Computed values

Within r2SCAN, Cl on C's site in C (Fd-3m) (charge +1) is found to have a Cl off-site displacement Δr of 0.33 Å.